- gaseous Ru(CO)(tBu-dad)⁻, doublet, anion of: carbonyl(1,4-di-tert-butyl-1,4-diazabutadiene)ruthenium: ωB97M-V//ωB97X-D3(BJ) ΔE_elec (quartet − doublet) 0.19 eV
- gaseous Co(MeCp)(C4H6)⁻, doublet, rearranged, anion of: (butadiene)(methylcyclopentadienyl)cobalt: B2GP-PLYP-D3(BJ)//ωB97X-D3(BJ) (remark: a ground state's spin is unsure; spin-contaminated) ΔE_elec (quartet − doublet) 0.61 eV